Zn2Ge2P3Sb (space group C2), -3.6% uniaxial strain along [010]; MS0; calculated smallest direct gap: 1.058 eV
wurtzite indium antimonide (space group P6$_3$mc, no. 186), -3% biaxial strain in the (0001) plane; DFT-PBEsol; lowest optical phonon at the zone centre (negative if imaginary): 28.34 cm⁻¹; mean lattice thermal conductivity at 300 K: 8.773 W/(m K); lattice thermal conductivity across the c axis at 300 K: 8.021 W/(m K); lattice thermal conductivity along the c axis at 300 K: 10.28 W/(m K); mean lattice thermal conductivity at 300 K with a single isotope of each element: 8.808 W/(m K); vs experiment: unstrained InSb (F-43m): thermal conductivity = 16 W/(m K) (300 K, lattice part); unstrained InSb (zincblende, F-43m): thermal conductivity = 17 W/(m K) (298 K), thermal conductivity = 18 W/(m K) (298 K)
V$_3$Mo (space group Fm-3m, no. 225); PET-OMAD-S (machine-learned potential); volume: 13.5 Å³/atom
Sr$_2$HFCl$_2$ (space group P-4m2, no. 115); DFT-r2SCAN (remark: doubtful); hole mass (harmonic mean over directions): 1.938 m_e
ZrZnPb$_2$ (space group P4/mmm, no. 123), at 1.5 GPa; DFT-r2SCAN; lowest optical phonon at the zone centre (negative if imaginary): 56.04 cm⁻¹
SnTaNbSO5 (space group Cm); DFT-PBEsol (remark: doubtful: the cell and its end members may not have kept one structure); energy of mixing from SnTaNbO6 and SnTaNbS6 in the Cm structure: 21.20 meV/atom
Cu$_2$ZnI$_4$ (space group I-42m, no. 121); DFT-HSE06; formation energy: -0.61 eV/atom
MgInBr2Cl (space group P4/mmm); DFT-r2SCAN; highest zone-centre vibration of the computed cell: 320.1 cm⁻¹
AgSn$_2$Te$_3$ (space group Immm, no. 71), +3% uniaxial strain along [010], other dimensions held; AM05; density of states within about 0.2 eV of the Fermi level: 0.417 states/eV per atom
Rh$_3$CuAl$_4$ (space group P4/mmm, no. 123); DFT-PBEsol; volume: 13.1 Å³/atom
Cs$_2$HgSiSe$_4$ (space group I-42m, no. 121); PBEsol+D3; formation energy: -0.81 eV/atom
ScGaAlN$_3$ (space group I4mm, no. 107), +0.8% uniaxial strain along [001]; rSCAN; calculated band gap: 1.23 eV
Mg$_2$CdSe$_3$ (space group Cc, no. 9); TM; volume: 26.7 Å³/atom
ScTl2InCl6 (space group R3), -1.5% uniaxial strain along [1-100]; DFT-HSE06; calculated smallest direct gap: 3.702 eV
Lu$_2$Sc$_2$N$_2$O$_3$ (space group Cm, no. 8); DFT-r2SCAN; formation energy: -2.86 eV/atom
InSn (space group P4/mmm, no. 123); MACE-MPA-0 (machine-learned potential) (remark: doubtful: it relaxed to a cell whose proportions differ from the given one's by over 8%); lowest optical phonon at the zone centre (negative if imaginary): 29.31 cm⁻¹
Ge5Si (space group P21); DFT-PBEsol; hole mass (harmonic mean over directions): 0.232 m_e; shear modulus (Hill average): 49.19 GPa; Young's modulus (Hill average): 117.2 GPa; Poisson's ratio (Hill average): 0.191; Vickers hardness (empirical estimate): 7.427 GPa
YZrZnCd (space group I4/mmm, no. 139); DFT (LDA); density of states within about 0.4 eV of the Fermi level: 0.887 states/eV per atom
cubic boron phosphide, +2% uniaxial strain along [110], other dimensions held; DFT-r2SCAN; static dielectric constant: 8.8; vs experiment: unstrained BP (zincblende, F-43m): static permittivity = 11 (300 K)
Sr$_2$PtO$_4$ (space group Cmmm, no. 65); DFT-PBEsol (remark: doubtful); static dielectric constant: 10.8
Nb$_4$RuMo$_3$ (space group P4/mmm, no. 123); DFT-PBEsol; volume: 16.1 Å³/atom
TiSiC$_2$ (space group R3m, no. 160); DFT-r2SCAN; formation energy: -0.23 eV/atom
Cd5ZnTe3SSe2 (space group Cm); mBEEF (remark: doubtful: it includes the strain energy of another functional's geometry); energy of mixing from Cd5ZnS4Se2 and Cd5ZnTe4Se2 in the Cm structure: 10.72 meV/atom
Ba$_2$Se$_3$S (space group P1, no. 1); MACE-MPA-0 (machine-learned potential); bulk modulus: 31 GPa
MgSc$_2$Ru (space group P4/mmm, no. 123); SCAN; volume: 20.0 Å³/atom
CsLiSe (space group P4/nmm); DFT-PBEsol (remark: without LO-TO splitting); highest zone-center phonon frequency: 348 cm-1
CsTlSnF$_6$ (space group P312, no. 149); DFT-r2SCAN (remark: doubtful: two programs disagree under PBEsol); lattice constant c: 5.613 Å
TaRu5 (space group Cmmm); DFT-PBEsol; formation energy: -0.08 eV/atom
Hf6Nb2VIn3 (space group Cmmm); AM05; net magnetic moment: 0.08 μB/atom
InAl$_3$BSb$_5$ (space group R3m, no. 160); TASK; density of states within about 0.2 eV of the Fermi level: 0.026 states/eV per atom
Na$_2$CdSiSe$_4$ (space group I-4, no. 82); r2SCAN+D3(BJ); hole mass (harmonic mean over directions): 1.081 m_e
SrLaAu$_4$ (space group Cmmm, no. 65); DFT-PBEsol; density of states within about 0.4 eV of the Fermi level: 0.575 states/eV per atom; highest zone-centre vibration of the computed cell: 137.8 cm⁻¹